{"compound": "AlCl₃", "space_group": "No. 12", "system": "2D slab, 2 layers thick", "method": "PBE0@PBE", "ionization potential [eV]": 9.22}
{"compound": "TaMo", "space_group": "No. 166", "system": "neutral molybdenum-on-tantalum antisite defect (next to 2 Mo and 6 Ta), supercell size: 32 atoms, chemical potential limit: Ta-rich", "method": "rev-vdW-DF2", "remark": "doubtful: it includes the strain energy of another functional's geometry", "formation energy [eV]": -0.13}
{"compound": "TaNbO₅", "space_group": "No. 26", "system": "hafnium-on-tantalum substitution, 1 out of 4", "method": "LDA", "remark": "doubtful: it includes the strain energy of another functional's geometry", "substitution energy [eV]": 1.05}
{"compound": "TaW", "space_group": "Cmmm", "system": "Fe substituting for W, 25% Fe", "method": "r²SCAN", "density of states within about 0.4 eV of the Fermi level [states/eV per atom]": 0.748, "spin polarisation near the Fermi level [%]": 7.17, "net spin moment of the cell [μB]": 1.397, "largest spin moment on one atom [μB]": 2.337}
{"compound": "shandite Co₃InSnS₂", "system": "bismuth-on-tin substitution, 1 out of 4", "method": "GGA-PBE", "substitution energy [eV]": 0.79}
{"compound": "Ti₃Nb₂CN₄", "space_group": "No. 8", "method": "r²SCAN", "lattice constant a [Å]": 10.15, "lattice constant b [Å]": 3.061, "lattice constant c [Å]": 7.516}
{"compound": "AuTl₂", "space_group": "No. 140", "system": "(101) surface plane, 6.7 Å thick film", "method": "r²SCAN", "density of states within about 0.2 eV of the Fermi level [states/eV per atom]": 0.449}
{"compound": "TiWCu₄", "space_group": "No. 216", "system": "tantalum-on-tungsten substitution, 25% Ta substitution", "method": "GGA-PBEsol", "density of states within about 0.4 eV of the Fermi level [states/eV per atom]": 1.126, "spin polarisation near the Fermi level [%]": -7.30, "net spin moment of the cell [μB]": 7.203, "largest spin moment on one atom [μB]": 0.596}